| Compound | Space group | System | Method | Result |
|---|---|---|---|---|
| ZrAlMoN3 | I4mm | - | rev-vdW-DF2 | N(E) within ~0.4 eV of EF 0.413 states/eV per atom |
| Ti2TaNi | P4/mmm | - | mBEEF | N(E) within ~0.4 eV of EF 0.942 states/eV per atom |
| La2Pd6B | R-3m | substitutional phosphorus on the boron site (P_B), 1/4 substitution | OFR2 | N(E) within ~0.4 eV of EF 0.326 states/eV per atom |
| Mg3Y3PtCuAl | P3 | - | LDA | N(E) within ~0.4 eV of EF 0.719 states/eV per atom |
| Zr2VSe6 | - | neutral zirconium-on-vanadium antisite defect (Zr_V) in a sheet, 36-atom simulation cell | HSE06 | N(E) within ~0.4 eV of EF 0.080 states/eV per atom; spin polarisation near the Fermi level 80.70 %; total spin moment per cell 3 Bohr magnetons; maximum local spin moment 1.164 Bohr magnetons |
| Nb3Rh | Pm-3n | Hf substituting for Nb, 1 in 24 | LDA | N(E) within ~0.4 eV of EF 0.903 states/eV per atom |
| BaScAu | P4/nmm | substitutional lutetium on the scandium site (Lu_Sc), 1/8 substitution | r2SCAN | N(E) within ~0.4 eV of EF 1.249 states/eV per atom |
| YPd5Ga | P4/mmm | substitutional cadmium on the gallium site (Cd_Ga), 1/4 substitution | PBEsol | N(E) within ~0.4 eV of EF 0.533 states/eV per atom |
| Sr9In3O2 | P-3m1 | - | rev-vdW-DF2 | N(E) within ~0.4 eV of EF 0.814 states/eV per atom |
| NbTi3O8 | C2/m | neutral O vacancy (site 2 of 3), 36-atom cell | GFN1-xTB (tight binding) | N(E) within ~0.4 eV of EF 0.706 states/eV per atom |
| RuPt4Pd3 | I4/mmm | neutral Pd vacancy (next to 8 Pt and 4 Ru), 32-atom cell | r2SCAN | N(E) within ~0.4 eV of EF 1.300 states/eV per atom |
| SrAgO2 | P4/mmm | - | HSE06 | N(E) within ~0.4 eV of EF 0.129 states/eV per atom; polycrystalline shear modulus in the Voigt-Reuss-Hill approximation 50.41 GPa; Young's modulus E in the Hill approximation 129.8 GPa; ν_VRH 0.288; longitudinal sound speed in the polycrystalline material 5.160 km/s; transverse elastic wave velocity in the polycrystal 2.817 km/s |
| Hf3Rh2Al3 | P-62m | substitutional germanium on the aluminum site (Ge_Al), 1/9 substitution | optB88-vdW | N(E) within ~0.4 eV of EF 0.470 states/eV per atom |
| Sr2CaPd4Sb3 | C222 | - | HSE06 | N(E) within ~0.4 eV of EF 0.345 states/eV per atom |
| Mg2PdNi | P4/mmm | - | r²SCAN+SOC | N(E) within ~0.4 eV of EF 0.356 states/eV per atom |
| silver(II) sulfate | I-4 | - | r2SCAN | N(E) within ~0.4 eV of EF 0.401 states/eV per atom |